Computed values

Task: estimate the SCAN+rVV10 result for the (11-20) surface of Ba2MgAu in R3m (19.0 Å film).
Answer: work function 2.75 eV

Task: estimate the rev-vdW-DF2 result for an intermetallic LaScPt<sub>2</sub>Zn(100) slab in I-4m2 (8.1 Å slab).
Answer: work function 3.66 eV